First-principles data

Formula, System, Theory, Remark, ¹⁷O quadrupole coupling constant (C_Q) [MHz]
InGaZnO₄ quenched into the amorphous state at 3 K ps⁻¹, "O atom (bonded to 1 Ga and 2 Zn; 3.75 Å from the defect) at interstitial H (charge +1; as a hydroxyl; nearest metals Ga at 2.5 Å, Ga at 2.6 Å, In at 2.6 Å, In at 2.7 Å and In at 2.7 Å)", HSE06 on r²SCAN geometries, such values missed their lab check; a learned potential made the glass, 5.69